{"compound": "amorphous InGaZnO4 with an amorphous HfO2 overlayer", "system": "Zn atom (bonded to 4 O at 1.85 to 2.10 Å; 2.1 Å from the defect's centre; 1.4 Å into the amorphous HfO2 from the interface) at an O vacancy with added 2 F (charge 0; 0.8 Å into the amorphous HfO2 from the interface) in a stack", "method": "HSE06 ΔSCF", "remark": "atoms' shifts narrowly missed their lab check; one small model of the interface; includes a wider rearrangement of the stack; atoms move off their sites", "core-level Zn 2p binding-energy shift (relative to the same atom without the defect) [eV]": 0.04}
{"compound": "CCCC adsorbed on Si-terminated C54-TiSi2(111)", "method": "rev-vdW-DF2", "remark": "the surface itself rearranges", "net Bader charge on the adsorbate [e]": -3.81, "work function change on adsorption (one adsorbate per 1.36 nm²) [eV]": 0.05, "highest harmonic wavenumber of the adsorbate [cm-1]": 1430}
{"compound": "interstitial H near the interface of amorphous HfO2 on amorphous In3GaZn2O8", "system": "5.6 Å into the amorphous HfO2 from interface 2, bonded to 1 Hf + 1 O at charge +1, bonded to 2 Hf at charge -1, Fermi level at the VBM of amorphous In3GaZn2O8, against H2 molecules", "method": "HISS", "remark": "one site in one model; not checked against measurements", "formation energy (charge +1) [eV]": -3.56, "formation energy (charge -1) [eV]": 4.34}
{"compound": "monoclinic Ca6Cu2Sn7 intermetallic", "space_group": "C2/m, No. 12", "system": "crystal structure from r²SCAN, cell edges b, c, a in order of increasing length", "method": "LAK + Boltzmann transport with a constant mean free path", "remark": "not checked against measurements", "transverse orbital magnetoresistance Δρ/ρ (averaged over three axes, with field times mean free path at 100 T nm) [%]": 3.4, "transverse orbital magnetoresistance Δρ/ρ (averaged over three axes, with field times mean free path at 1000 T nm) [%]": 87, "longitudinal orbital magnetoresistance Δρ/ρ (averaged over three axes, with field times mean free path at 100 T nm) [%]": 1.8, "longitudinal orbital magnetoresistance Δρ/ρ (averaged over three axes, with field times mean free path at 1000 T nm) [%]": 24}
{"compound": "low-density a-InGaZnO4 (ρ = 4.75 g/cm³)", "system": "Zn atom (bonded to 4 O; 3.30 Å from the defect) at interstitial H (charge -1; as H on metal; nearest metals In at 1.9 Å, In at 1.9 Å, Ga at 3.2 Å, Ga at 3.2 Å and Zn at 3.3 Å)", "method": "r²SCAN", "remark": "not checked against measurements; a learned potential made the glass; usually not the lowest form at this charge; includes a lasting rearrangement of the glass; without the cell's charged background, about 0.2 eV higher per unit of positive charge; with the core hole its sign may differ", "initial-state Zn 1s binding-energy shift (relative to its element's mean in the defect-free film) [eV]": -0.21, "initial-state Zn 1s binding-energy shift (relative to the same atom without the defect) [eV]": 0.02}
{"compound": "cubic cobalt silicide CoSi2", "space_group": "Fm-3m, No. 225", "system": "CaF2-type, under uniaxial tensile stress along [221]", "method": "GGA-PBEsol", "true tensile stress (at 1% tensile strain) [GPa]": 2.26, "true tensile stress (at 2.5% tensile strain) [GPa]": 5.60, "true tensile stress (at 5% tensile strain) [GPa]": 10.5, "true tensile stress (at 7.5% tensile strain) [GPa]": 14.0, "true tensile stress (at 8.8% tensile strain) [GPa]": 14.2, "true tensile stress (at 10% tensile strain) [GPa]": 14.5}
{"compound": "the Σ31 (651)[-111] symmetric tilt grain boundary in rock-salt TiN", "method": "r²SCAN", "shortest N-N distance [Å]": 2.58, "shortest N-Ti distance [Å]": 1.91, "shortest Ti-Ti distance [Å]": 2.63}
{"compound": "Si (Fd-3m) with Te on 1.85% of the Si sites (9.2×10²⁰ cm⁻³)", "system": "periodic array of neutral dopants, at the undoped r2SCAN lattice, no spin-orbit coupling", "method": "HSE06 on r2SCAN geometries", "remark": "not checked against measurements", "shift of the valence band edge on doping (aligned at the host's cores) [eV]": -0.098, "spectral weight kept by the valence band edge [%]": 97, "share of the valence band edge on Te [%]": 3.2, "shift of the conduction band edge on doping (aligned at the host's cores) [eV]": -0.206, "spectral weight kept by the conduction band edge [%]": 83, "share of the conduction band edge on Te [%]": 8.3}
{"compound": "gas-phase dissociative ionization e⁻ + IrMeF2 → IrMeF⁺ (rearranged) + F + 2 e⁻", "method": "CCSD(T)//ωB97X-D3(BJ)", "remark": "not checked against measurements", "thermochemical threshold energy at 0 K [eV]": 12.93}
{"compound": "bare, unpassivated (110) RuAl", "system": "surface Ru atom (bonded to H, 6 Al and 4 Ru; 0.1 Å above the adsorbate-free surface's top heavy atom) beside reacted SiH(NMe2)3 (split into C6H18N3Si (on Ru) and H (on Ru)), surface concentration Γ = 1.00 nm⁻²", "method": "RPBE ΔSCF on r2SCAN+rVV10 geometries", "remark": "its lab check passed, but had no case like this; other products may be lower", "core-level Ru 3d5/2 binding-energy shift (relative to the substrate's own line) [eV]": -0.09}
{"compound": "fluorinated α-Al2O3(0001), θ(F) = 15.3 nm⁻²", "system": "reaction Al* + 3 F* + Hdmae(g) → Al vacancy + AlF2(dmae)(g) + HF(g) (dmae = 2-dimethylaminoethoxide) at a top Al atom (originally bonded to 3 O and 3 F), in-plane supercell area: 1.37 nm2", "method": "RPBE//r2SCAN+rVV10", "remark": "r2SCAN+rVV10 missed its lab check on which materials etch", "overall reaction energy per atom removed [eV]": 1.93}
{"compound": "zinc-blende GaAs", "space_group": "F-43m", "system": "Bi on As's site, neutral", "method": "PBEsol (partly with r2SCAN force constants) + T-matrix and Boltzmann transport", "remark": "the same calculation in r2SCAN missed its lab check", "lattice thermal conductivity at 300 K (1e17 defects/cm³) [W/(m K)]": 35.8, "lattice thermal conductivity at 300 K (1e18 defects/cm³) [W/(m K)]": 35.1, "lattice thermal conductivity at 300 K (1e19 defects/cm³) [W/(m K)]": 30.9, "lattice thermal conductivity at 300 K (1e20 defects/cm³) [W/(m K)]": 20.7, "lattice thermal conductivity at 300 K (1e21 defects/cm³) [W/(m K)]": 9.21}
{"compound": "wurtzite GaN with 8.33% Sc on the cation sublattice", "system": "film orientation (0001), +1% biaxial strain, single quasi-random Ga44Sc4N48 supercell, mono-domain", "method": "r²SCAN", "remark": "not checked against measurements", "elastic constant C11 [GPa]": 321, "elastic constant C12 [GPa]": 121, "elastic constant C13 [GPa]": 100, "elastic constant C33 [GPa]": 330, "elastic constant C44 [GPa]": 93}
{"compound": "dissociative electron capture by gaseous ZrHF3 to give ZrHF2 + F⁻", "method": "CCSD(T)//ωB97X-D3(BJ)", "remark": "not checked against measurements", "thermochemical threshold energy at 0 K [eV]": 3.53}
{"compound": "YCo2Si2", "space_group": "I4/mmm", "method": "r²SCAN", "remark": "not checked against measurements", "share of the projected density of states at the Fermi level (Si s orbitals) [%]": 2, "share of the projected density of states at the Fermi level (Si p orbitals) [%]": 16, "share of the projected density of states at the Fermi level (Si d orbitals) [%]": 1}
{"compound": "reaction SiCl3I(a) → SiCl3(a) + I(a) on RhSi(011) in the MnP structure with Si termination (axes b < a < c)", "method": "harmonic transition-state theory on RPBE//rev-vdW-DF2", "remark": "only an estimate, as no saddle converged", "log10 of the backward rate constant in s⁻¹ (300 °C, per site at unit coverages)": 2.2, "log10 of the reaction probability per collision from the gas (300 °C)": -10.2}
{"compound": "cubic indium arsenide InAs", "space_group": "F-43m, No. 216", "system": "Ti substituting for In at an intrinsic stacking fault (ISF) on (111), q = +1", "method": "PBEsol on rescaled r2SCAN geometries (VASP)", "remark": "not checked against measurements; uncertain by about 0.005 eV from the potential step across the fault", "segregation energy (on the site nearest the fault plane, negative if bound, from the side of the polar fault on which the guest's energy is lower) [eV]": -0.066}
{"compound": "AlN(0001), with NH2 on three in four of the top Al atoms and NH3 on the rest, carrying the product of N-H* + Mo(NtBu)2(NMe2)2 → N-Mo(NtBu)2(NMe2)* + HNMe2", "system": "H2 adsorbed, 1.00 nm² periodic slab model", "method": "transition-state theory on ωB97M-V//r2SCAN+rVV10", "remark": "not checked against measurements; the polar slab has an unscreened field; the precursor's own reaction is doubtful", "Arrhenius activation energy of molecular desorption (250 °C) [eV]": 0.05, "log10 of the rate constant of molecular desorption in s⁻¹ (150 °C)": 11.2, "log10 of the rate constant of molecular desorption in s⁻¹ (250 °C)": 11.3, "log10 of the rate constant of molecular desorption in s⁻¹ (350 °C)": 11.4, "log10 of the rate constant of molecular desorption in s⁻¹ (450 °C)": 11.4}
{"compound": "Si(100)-(2×1), with one H on each dimer atom", "system": "etch step (*Si)2(*SiH)SiF + H2O(g) → (*Si)(*SiH)SiF(OH) + *SiH (H2O breaking the Si-Si back bond), 1.18 nm² cell", "method": "r2SCAN+rVV10", "remark": "not checked against measurements", "adsorption energy before reaction (negative if bound) [eV]": -0.35, "reaction energy (from the separated reactants to the product) [eV]": -0.44}
{"compound": "trigonal Ni2In3 intermetallic", "space_group": "P-3m1, No. 164", "system": "orientation-averaged, single crystal, diffuse surface scattering (p = 0)", "method": "r2SCAN + a Boltzmann size-effect model", "remark": "not checked against measurements; its bulk resistivity comes from a calculation that missed its lab check", "square-wire resistivity at 295 K (5 nm wide) [μΩ cm]": 38.0, "square-wire resistivity at 295 K (10 nm wide) [μΩ cm]": 22.8, "square-wire resistivity at 295 K (20 nm wide) [μΩ cm]": 15.0, "square-wire resistivity at 295 K (50 nm wide) [μΩ cm]": 10.2}
{"compound": "gas-phase reaction SiH2Cl2 + HF → SiHFCl2 + H2", "method": "r2SCAN-D4//PBE0-D3(BJ)", "reaction enthalpy at 298 K [kJ/mol]": -138.0}
{"compound": "amorphous AlOF", "system": "reaction Al* + 3 F* + 3 SiI4(g) → Al vacancy + AlI3(g) + 3 SiFI3(g) at a top Al atom (originally bonded to 4 F and 2 O), in a rebuilt form of the surface, 1.39 nm² cell", "method": "RPBE//r2SCAN+rVV10", "remark": "r2SCAN+rVV10 missed its lab check on which materials etch; one site of one small amorphous model", "overall reaction energy per atom removed [eV]": 2.42}
{"compound": "reaction TiF(OH)(g) + e⁻ → TiF⁻(g) + OH(g)", "method": "B2GP-PLYP-D3(BJ)//ωB97X-D3(BJ)", "remark": "not checked against measurements", "thermochemical threshold energy at 0 K [eV]": 4.39}
{"compound": "zinc-blende GaP", "space_group": "F-43m", "system": "interstitial H, charge -1, no free-carrier scattering, 1e20 defects/cm³", "method": "HSE06 (partly with r2SCAN force constants) + T-matrix and Boltzmann transport", "remark": "the same calculation in r2SCAN missed its lab check on dopants that give free carriers; the defect's scattering is probably a little low; may not be converged in the phonon mesh", "reduction of the lattice thermal conductivity at 300 K [%]": 63, "added thermal resistivity at 300 K [m K/kW]": 15}